- Zr$_{3}$Ti$_{3}$C$_{2}$N$_{4}$ (No. 8), +3% uniaxial strain along [010]: PET-MAD-S 1.6 (machine-learned potential) E$_{strain}$ 10.78 meV/atom, uniaxial stress σ (positive in tension) 10.39 GPa
- cristobalite-type BAsO$_{4}$, -1.5% biaxial strain in the (110) plane: PET-OMat-S (machine-learned potential) E$_{strain}$ 2.046 meV/atom, avg. in-plane stress (+ = tension) -1.841 GPa